Relaxed structures from a DFT study of the aqueous cleavage of the Sc-N bond of Sc(OH)2(H2O)-NHSc(OH)2(H2O) (a cluster model of ScN) by HF with H3O⁺; 3 further explicit waters, its parts already together

They can include metastable forms and fragments. Learned potentials proposed many of the starting structures.

An intermediate (1 F, 19 H, 1 N, 10 O and 2 Sc atoms, charge +1, singlet), relaxed in B3LYP-D4 in a continuum of water:
33
pbc="F F F"
O -2.092 -1.695 2.28
Sc -0.499 -0.21 1.625
O -1.831 1.278 1.793
O -1.434 2.834 -0.359
N -0.965 -0.626 -0.47
Sc 0.564 -0.387 -2.015
O 2.073 0.185 -3.623
O -0.482 1.55 -2.493
O 1.861 1.015 -0.905
F -0.348 -1.284 -3.469
O 1.615 -1.905 -1.184
O 0.001 -0.56 3.798
O 0.835 -1.972 1.28
O 1.094 1.028 1.524
H -1.829 -2.628 2.329
H -2.781 1.13 1.9
H -0.84 3.542 -0.066
H 2.982 0.414 -3.371
H -1.803 -0.098 -0.724
H -1.588 2.268 0.453
H -0.839 2.045 -1.697
H 1.203 -2.014 0.328
H 1.596 1.084 0.087
H 2.147 -0.363 -4.42
H -2.925 -1.687 1.782
H 1.612 -2.783 -1.592
H 1.919 1.922 -1.24
H -0.332 -1.346 4.261
H 0.926 -0.458 4.075
H 1.585 -2.097 1.88
H -1.213 1.502 -3.127
H 1.028 1.926 1.878
H -1.243 -1.612 -0.52

The products' complex (1 F, 19 H, 1 N, 10 O and 2 Sc atoms, charge +1, singlet), relaxed in B3LYP-D4 in a continuum of water:
33
pbc="F F F"
O 2.891 -0.138 -2.589
Sc 1.106 0.272 -1.865
O -1.057 0.479 -1.549
O 1.544 1.138 -0.106
N 1.029 2.376 -2.821
Sc -1.324 -0.681 2.181
O 0.72 0.141 2.096
O -0.34 -1.904 3.853
O -1.907 0.701 0.83
F -3.064 -1.345 2.755
O -0.844 -2.126 0.859
O -1.498 0.801 3.907
O 0.292 -0.478 -3.847
O 0.855 -1.692 -0.973
H -2.159 1.602 1.075
H -1.697 -0.065 -2.031
H 1.838 2.053 -0.001
H 0.162 -1.892 -0.232
H 0.956 2.345 -3.841
H 1.072 0.55 1.223
H -0.385 -2.869 3.764
H -1.419 0.588 -0.587
H 3.107 -0.584 -3.419
H 0.876 -0.463 -4.621
H -0.921 1.581 3.902
H -0.614 -1.713 4.765
H 1.449 -0.355 2.496
H -2.378 1.124 4.16
H 0.229 2.921 -2.488
H -0.587 -0.225 -4.171
H -1.443 -2.857 0.655
H 1.647 -2.213 -0.774
H 1.865 2.927 -2.607

The reactants' complex (1 F, 19 H, 1 N, 10 O and 2 Sc atoms, charge +1, singlet), relaxed in B3LYP-D4 in a continuum of water:
33
pbc="F F F"
O -1.769 2.331 0.169
Sc 0.278 1.673 -0.39
O -0.603 -3.348 -1.315
O 1.999 0.918 -1.132
N -0.691 -0.202 -0.978
Sc -0.062 -2.033 0.025
O 0.976 -1.16 1.781
O -1.876 -1.738 1.173
O 0.427 -3.827 1.295
F -2.933 0.48 1.352
O 1.883 -1.638 -0.904
O 0.948 3.8 -0.116
O -0.271 2.614 -2.381
O 0.7 1.361 1.557
H -2.281 1.604 0.681
H 0.112 2.223 -3.182
H 2.027 -2.045 -1.772
H 0.9 -0.135 1.767
H -1.709 -0.104 -0.938
H 1.917 -1.365 1.883
H -1.947 -2.182 2.032
H 0.549 -3.772 2.256
H 0.038 -4.697 1.114
H 2.864 1.322 -0.973
H -1.846 3.145 0.688
H 2.029 -0.628 -1.024
H -0.512 -4.31 -1.321
H 1.598 4.022 0.569
H 1.15 4.364 -0.88
H -1.214 2.741 -2.574
H -2.323 -0.808 1.271
H 0.115 1.723 2.238
H -0.475 -0.329 -1.972
